Computed values

- monoclinic TlHgVCl4 in P21/m: r2SCAN+U+rVV10 formation energy -1.1 eV per atom
- tetragonal Sr2SnBi4 in I4/mmm: r2SCAN+rVV10 formation energy -0.5 eV per atom
- tetragonal Y5BiTe4 in I4/mmm: r2SCAN+rVV10 formation energy -1.5 eV per atom
- orthorhombic LaNi2ZnAl4 in Immm: r2SCAN formation energy -0.6 eV per atom